Calculated properties

We ran PBEsol on Hf0.5Zr0.5O2 in the polar orthorhombic Pca2_1 structure with La replacing 6.25% and Al replacing 6.25% of the cations, charge-balanced by vacancies on 3.12% of the O sites (stress-free, one quasi-random Hf14Zr14La2Al2O62 cell, single domain, axis 1 the long one and 3 along the polarization as counted from fluorite) (remark: not checked against measurements; the polar phase is strongly distorted) and found that its second-order elastic constant C44 is 57 GPa, its second-order elastic constant C55 is 47 GPa and its second-order elastic constant C66 is 70 GPa.

When the reaction Rh(EtCp)(CO)2(g) + 16 H2O(g) → Rh(s) + 9 CO2(g) + 41/2 H2(g) is calculated with CCSD(T) with measured sublimation enthalpies, the Δ_rH(298 K) is 6.20 eV.

When anatase-phase TiO2 with 2 Ti replaced by Al and 2 O replaced by Cl in a cell of 8 formula units (lowest arrangement found, stress-free, space group P-1, the ideal anatase cell's axes a ≤ b) is calculated with PBEsol on r²SCAN+rVV10 geometries (remark: not checked against measurements), the average a-axis dynamical effective charge of oxygen is -2.88 e, the average O Born charge Z* parallel to b is -2.64 e, the average c-axis Born charge of oxygen is -1.92 e, the average a-axis dynamical effective charge of chlorine is -0.46 e, the average Cl Born charge Z* parallel to b is -1.77 e and the average c-axis Born charge of chlorine is -1.34 e.

We ran PBE0-D3(BJ) on the gas-phase reaction InMe2(SiMe3) → InMe2 + SiMe3 and found that its In-Si bond length to the leaving ligand in the reactant is 2.593 Å, its total Wiberg-Mayer bond order to the dissociating ligand is 0.88, its relaxed force constant of the bond that breaks is 113 N/m, its Bader charge of the leaving ligand in the reactant is -0.08 e and its D_e to unrelaxed fragments is 255 kJ mol⁻¹.

When the gas-phase reaction SiH(OSiH3)⁻ → Si(OSiH3) + H⁻ is calculated with ωB97M-V//ωB97X-D3(BJ) (remark: not checked against measurements), the reaction energy for dissociation at 0 K is 3.02 eV.

When TiCp(NH)Cl2 adsorbed on N/Ti-terminated TiN(100) is calculated with rev-vdW-DF2 (remark: some starts fell apart, so it may be short-lived), the shortest Ti(adsorbate)–Ti(surface) bond length is 3.36 Å, the nearest-neighbour Cl_ads–Ti_surf distance is 2.63 Å, the nearest-neighbour N_ads–Ti_surf distance is 2.15 Å, the length of the longest Ti-C bond within the adsorbed species is 2.39 Å, the length of the C–C bond in the adsorbed state is 1.42 Å and the length of the longest Ti-Cl bond within the adsorbed species is 2.38 Å.

When the gas-phase dissociative ionization e⁻ + HfCp(OMe)3 → Hf(OMe)3⁺ + Cp + 2 e⁻ is calculated with r²SCAN-D4//ωB97X-D3(BJ) (remark: not checked against measurements), the E_th (thermochemical, 0 K) is 9.96 eV.

We ran r²SCAN+rVV10 on the reaction O-H* + Hf(NMe2)4 → O-Hf(NMe2)3* + HNMe2 (Hf(NMe2)4 = tetrakis(dimethylamido)hafnium) at a full inhibitor layer of acetic acid (bound by AcOH + OH* → C2H3O2* + H2O; 5.4 per nm²) on OH-terminated amorphous Al2O3 (7.2 OH nm⁻²) (1.11 nm² cell) (remark: not checked against measurements; a surface atom is drawn up, over an unknown barrier; one patch of a glass that a learned potential made; the reference layer relaxed to a lower form; the slab has a lower form) and found that its ΔE_rxn (separated reactants → adsorbed products) is 0.39 eV and its reaction energy including product desorption, relative to the separated reactants is 0.68 eV.

We ran harmonic transition-state theory on r²SCAN+rVV10//rev-vdW-DF2 on the decomposition of surface-bound SiF3CH3 to surface-bound CH3 and SiF3 on silicon-terminated TaSi2(10-12) (remark: the same calculation in rev-vdW-DF2 missed its lab check on barriers) and found that its log10 of the forward rate coefficient in s⁻¹ at 200 °C is -6.0, its log10 of the forward rate coefficient in s⁻¹ at 300 °C is -3.0, its log10 of the forward rate coefficient in s⁻¹ at 400 °C is -1.0, its log10 of the backward rate constant in site⁻¹ s⁻¹ at 300 °C and unit coverages is -5.1 and its reactive sticking coefficient at 300 °C (log10) is -15.8.

We ran PBEsol on the band of the symmetric B-H stretch of BH2 bonded to Ge and Si (one mode per cell) at the reacting site after the step BH3(g) + H* → BH2* + H2(g) (at a surface Ge atom next to Si) on H-terminated Si(001)-(2×1) (2.4 nm² cell) (remark: the product may have lower forms) and found that its harmonic normal-mode frequency is 2462 cm-1.

We ran ωB97M-V//ωB97X-D3(BJ) on the reaction Mo(NH2)⁺(g) → Mo⁺(g) + NH2(g) (remark: not checked against measurements) and found that its reaction energy for dissociation at 0 K is 2.92 eV.

When the (201)-oriented twin boundary within monoclinic HfO2 is calculated with PBEsol (remark: not checked against measurements), the grain boundary energy is 1.522 J/m2.

When a Bi2Se3/α-In2Se3 heterostructure (monolayer on polar monolayer) (1×1 on 1×1 cells, the polar layer strained to fit, the polar layer's dipole towards Bi2Se3, which lies on its fourfold side) is calculated with r²SCAN+rVV10 (remark: not checked against measurements), the E_CBM(Bi2Se3) − E_CBM(polar layer) is -0.801 eV and the lowest conduction-band energy of Bi2Se3 referred to the vacuum on the polar-layer side of the heterostructure is -6.308 eV.

We ran optB86b-vdW on r²SCAN geometries on diffusion of interstitial Ni in Zr (space group P63/mmc) (remark: not checked against measurements; activation energies built on it missed their lab check) and found that its E_m (3D) is 0.28 eV.

When Sc/F co-substituted rutile TiO2 (2 Ti-site Sc and 2 O-site F per 8 f.u.) (lowest arrangement found, stress-free, space group P1, the ideal rutile cell's axes a ≤ b) is calculated with LDA (remark: not checked against measurements), the a-axis length is 4.599 Å, the unit-cell edge length b is 4.602 Å, the length of lattice vector c is 2.995 Å, the formula unit volume V_fu is 31.69 Å^3 and the maximum lattice angle deviation from 90° is 0.3 °.

We ran r²SCAN + Boltzmann transport with a constant mean free path on B2 ZrRu (r2SCAN structure) (remark: this method missed its lab check) and found that its Hall carrier concentration n_H at 295 K (from the magnitude of the mean R_H) is 2.35 ×10²² cm⁻³ and its μ_H/λ at 295 K (mean free path λ in nm) is 1.53 cm² V⁻¹ s⁻¹.

When a Si dangling bond (backed by two C and one N) near the interface of nitrided SiO2 on 4H-SiC(11-20) (0.6 Å into the 4H-SiC from interface 2, total charge 0, reaction: Si• + H2 → Si-H + H) is calculated with LC-ωPBE (remark: one path at one site in one model; the end was held apart, and is no minimum; the same calculation in HSE06 missed its lab check), the E_FS relative to neutral DB + H2(g) is 0.87 eV.

When H at an interstitial site in amorphous In-Zn oxide (In:Zn = 1:1 at. ratio) (charge -1, as a hydroxyl whose O is bonded to In at 2.20 Å, In at 2.22 Å, In at 2.37 Å, with the next O 1.58 Å from H) is calculated with r2SCAN (remark: a learned potential made the glass; this method's wavenumbers just missed their lab check), the O-H stretching frequency in the harmonic approximation is 2617 cm-1, the d_O-H is 1.020 Å and the Bader atomic charge of H is 0.62 e.

When an ordered monolayer of the carboxylic acid C3H6O2 (R-COOH → RCOO* + ½ H2, R = ethyl) on bare (110)-oriented tungsten surface (4.04 molecules per nm², 2 per cell) is calculated with r²SCAN+rVV10 on rev-vdW-DF2 geometries (remark: this kind of calculation missed its lab check; such changes were mostly too negative), the coating-induced work function change is -2.04 eV.

When P on Si's site next to interstitial H in zinc-blende SiGe (space group F-43m) (an ordered alloy, charge +1, spin 1/2, about C3v symmetry, nucleus: Si with 4 Ge at 2.36 to 2.40 Å, 2.36 Å from the atom with the most spin, mean of 3 alike) is calculated with HSE06 (remark: this charge is never the stable one; the isotropic part lacks core polarization), the A_iso(²⁹Si) is 10.5 MHz and the axial component b of the ²⁹Si hyperfine tensor (A∥ = a + 2b) is -0.92 MHz.

When a C atom (in C10H9Ru; bonded to H and 2 C, and to Ru of the surface) of reacted RuCp2 (split into C10H9Ru (on Al and Ru) and H (on Ru)) on bare RuAl(110) (coverage 1.00 per nm²) is calculated with r²SCAN ΔSCF on r²SCAN+rVV10 geometries (remark: its lab check passed, but had no case like this; other products may be lower), the C 1s core-level binding energy (CLBE, Fermi-level reference, aligned to one measured peak) is 283.85 eV.

When Ti-doped polar orthorhombic HfO2 (Pca2₁) with Ti on 6.25% of cation sites ((111) film at +3% biaxial strain, one quasi-random Hf30Ti2O64 cell, uniform polarization reversal with oxygen crossing the cation planes, through Pbcm) is calculated with HSE06 on r²SCAN+rVV10 geometries (remark: not checked against measurements), the ferroelectric switching barrier is 222.3 meV per formula unit.

When the B vacancy in cubic BAs (charge -3, no free-carrier scattering, 1e20 defects/cm³) is calculated with r²SCAN + T-matrix and Boltzmann transport (remark: this method missed its lab check on dopants that give free carriers; a lower structure may have been missed; this charge state may not be the stable one), the mode-averaged phonon-defect scattering rate at ν = 1.5 THz is 0.72 ns⁻¹, the mode-averaged phonon-defect scattering rate at ν = 2 THz is 2.5 ns⁻¹, the mode-averaged phonon-defect scattering rate at ν = 3 THz is 19 ns⁻¹, the mode-averaged phonon-defect scattering rate at ν = 4 THz is 130 ns⁻¹, the mode-averaged phonon-defect scattering rate at ν = 6 THz is 89 ns⁻¹ and the mode-averaged phonon-defect scattering rate at ν = 8 THz is 74 ns⁻¹.

When the gas-phase reaction Co(MeCp)(cod) + NH3 → Co(NH2)(cod) + MeCpH (cod: 1,5-cyclooctadiene) is calculated with ωB97M(2)//PBE0-D3(BJ) (remark: not checked against measurements; the saddle lies below the separated products; far from the other functionals; the products need a change of spin; the barrier from the reactants' complex may be much higher), the enthalpy of activation, ΔH‡, at T = 298 K for a single step, with separated reactants as the zero of enthalpy is 269.3 kJ mol⁻¹.

When the gas-phase reaction SiCl3(OtBu) → SiCl3(OH) + Me2C=CH2 is calculated with PBE0-D3(BJ) (remark: not checked against measurements), the enthalpy of reaction at 298 K is 70.6 kJ mol⁻¹ and the entropy change of the reaction at 298 K and 1 bar is 186 J/(mol K).

We ran HSE06+D3(BJ) on an S vacancy with added 2 F near the interface of amorphous SiO2 on monolayer MoS2 (1.5 Å into the monolayer MoS2 from interface 1) (remark: one site in one model; shallow levels aren't counted; a nearby site is lower; a lower state of another sort isn't counted; the defect moves or rebonds away from this site; includes a wider rearrangement of the stack) and found that its most stable charge state for E_F at the valence band maximum of monolayer MoS2 is 2 e and its thermodynamically stable charge state q at E_F = E_c of monolayer MoS2 is -1 e.

We ran r2SCAN on an In atom (neighbours O at 2.08, 2.13, 2.14, 2.41 and 2.58 Å; nearest metal Ga at 3.10 Å; 1.93 Å from the defect) with the most spin in its sphere at an O vacancy holding one H (charge 0; as H on metal; the missing O was bonded to 3 In and 1 Ga; nearest metals In at 1.9 Å, Zn at 2.1 Å, In at 2.3 Å, Ga at 3.0 Å and Ga at 3.5 Å) in amorphous InGaZnO4 with a low mass density of 5.53 g cm⁻³ (remark: a learned potential made the glass; this form is never the stable one in HSE06) and found that its s contribution to the local spin moment in the PAW sphere is 0.122 electrons, its p spin population ρ_p inside the atom's PAW sphere is 0.063 electrons and its on-site d spin population (PAW sphere) is 0.003 electrons.

We ran HSE06 on substitutional Mg on the Sn site in freestanding 1T-SnSe2 monolayer (remark: such sites, shapes and spins missed their lab check) and found that its Bader charge on Mg (q = -2) is 1.66 e.

We ran transition-state theory on r²SCAN+rVV10 on the ligand transfer F* + SiHCl(CH3)2 → Cl* + SiHF(CH3)2, which hands Cl to a top In atom (originally bonded to 6 F) on (01-12) surface of InF3 (1.17 nm² cell) (remark: this method missed its lab check on barriers) and found that its log10 of the rate per empty site in s⁻¹ for gas-phase reactant at 1 Torr crossing the barrier at 150 °C is 3.7, its log10 of the rate per empty site in s⁻¹ for gas-phase reactant at 1 Torr crossing the barrier at 250 °C is 3.3, its log10 of the rate per empty site in s⁻¹ for gas-phase reactant at 1 Torr crossing the barrier at 350 °C is 3.0, its log10 of the rate constant (s⁻¹) from the adsorbed state at 150 °C is 10.3, its log10 of the rate constant (s⁻¹) from the adsorbed state at 250 °C is 10.9 and its log10 of the rate constant (s⁻¹) from the adsorbed state at 350 °C is 11.3.

We ran PBEsol on r²SCAN+rVV10 geometries on a free-standing (111) film of 5 cation layers cut from polar orthorhombic (Pca21) ZrO2 (polar axis c, with 4 H2O taken up on each face per 46 Å² cell) (remark: the same calculation in r2SCAN+rVV10 missed its lab check; includes the effect of the field from its faces' net charge) and found that its adsorption energy per H2O relative to the bare film (negative if favorable) is -1.121 eV.

We ran HSE06 ΔSCF on r²SCAN+rVV10 geometries on an O atom (in H3O3Si; bonded to 2 O) of the adsorbed product of the step O-SiH3* + O3 → O-SiH2(OOOH)* (earlier: SiH3(NiPr2) binds at O-H and loses NiPr2 as HNiPr2) on OH-terminated α-cristobalite SiO2(101) bearing 4.9 single Si–OH groups per square nanometer (coverage 0.61 per nm²) (remark: its lab check passed, but had no case like this; the product may have lower forms; less sure, as electrons probably drifted into a level that the hole pulls down) and found that its O 1s XPS binding energy referred to the vacuum level of the surface before adsorption and calibrated to a single measured peak is 541.18 eV and its oxygen 1s core-electron binding energy shift (ΔCEBE) from the same level in the substrate is 3.22 eV.

When the NO⁺ + Rh(CO)2 + 2e⁻ fragmentation channel of gas-phase Rh(CO)2(NO) under electron impact is calculated with ωB97M-V//ωB97X-D3(BJ) (remark: not checked against measurements; unsure, as CCSD(T) disagrees), the E_th (thermochemical, 0 K) is 10.93 eV.